Ca(N₃)₂ (#70)
functional: r²SCAN
net spin moment: 0.00 Bohr magnetons per atom

GaThO (#166)
functional: PBEsol
remark: the magnetic order is undecided
net spin moment: 0.08 Bohr magnetons per atom

AgCd₂GaSe₂S₂ (#8)
functional: r²SCAN+rVV10
net spin moment: 0.00 Bohr magnetons per atom

LaTaO4 (P2/c)
functional: r²SCAN
net spin moment: 0.00 Bohr magnetons per atom

K₁₆Mo₇O₂₉ (#6)
functional: r²SCAN
net spin moment: 0.00 Bohr magnetons per atom

Hf₅C₄N (#166)
functional: r²SCAN
net spin moment: 0.00 Bohr magnetons per atom

NiGa4N5 (P-4m2)
functional: r²SCAN
net spin moment: 0.00 Bohr magnetons per atom

RbRa₂₇In₂₄OSe₁₉ (#8)
functional: r²SCAN
net spin moment: 0.00 Bohr magnetons per atom